{"formula": "Ta2GaN", "sg": "P63/mmc", "case": "dilute Li solute", "xc": "DFT (r2SCAN)", "dissolution energy of lithium [eV]": -0.71, "lithium solution energy E_sol at saturation [eV]": 0.00, "Li solute misfit volume ΔV [Å³]": -2.6}
{"formula": "ScReAl", "sg": "Imma", "case": "isolated Li solute atom", "xc": "DFT (r2SCAN)", "dissolution energy of lithium [eV]": 0.51, "lithium solution energy E_sol at saturation [eV]": 0.51, "Li solute misfit volume ΔV [Å³]": 2.3}